Calculated properties

crystal; space group; case; theory; remark; result
(110) zinc-blende tin carbide surface; F-43m, No. 216; hydrogen-terminated film, 3.6 Å thick; GGA-PBEsol; -; ionization potential (IP) 4.99 eV
(010) monoclinic Nb2Se3 surface; P21/m, No. 11; 6.9 Å thick film; GGA-PBE; -; work function 4.84 eV
monoclinic AlB2MnV; C2/m, No. 12; -; TPSS; -; D(E) averaged from about 0.4 eV below to about 0.4 eV above EF 0.501 states/eV per atom
cubic iron; Fm-3m, No. 225; -; r2SCAN meta-GGA; doubtful; D(E) averaged from about 0.4 eV below to about 0.4 eV above EF 1.558 states/eV per atom